Task: estimate the r2SCANh result for Al₈P₄As₃Sb (P3m1, no. 156) (-2.25% [11-20] uniaxial strain).
Answer: computed VBM–CBM gap 0.79 eV

Q: What does r2SCAN+SOC give for HgCd4STe4 (R3m) (+1.6% biaxial strain in the (0001) plane) (remark: doubtful: the gap is so narrow that the bands may be crossed or inverted)?
A: The computed VBM–CBM gap is 0.13 eV.

Task: estimate the GGA-PBEsol result for Zn₂CdMgSe₂S₂ (C2, no. 5) ((001) biaxial strain, ε = -1.5%).
Answer: computed VBM–CBM gap 1.64 eV

Q: What does N12 give for Al₃InSc₄N₈ (R3m, no. 160)?
A: The computed VBM–CBM gap is 0.30 eV.

Task: estimate the WC result for AlGaB₂N₄ (Cm, no. 8).
Answer: computed VBM–CBM gap 3.89 eV

Q: What does HSE give for Sc₂Sr₂Si₂O (I4/mmm, no. 139)?
A: The computed VBM–CBM gap is 0.00 eV.

Task: estimate the HSE result for Pb3Zn2SeTe4 (R3m) (on the lattice of Hg3Zn2SeTe4).
Answer: computed VBM–CBM gap 0.63 eV

Q: What does GW (G0W0 from PBEsol) give for Cd2ZnSeSTe (C2)?
A: The computed VBM–CBM gap is 1.15 eV.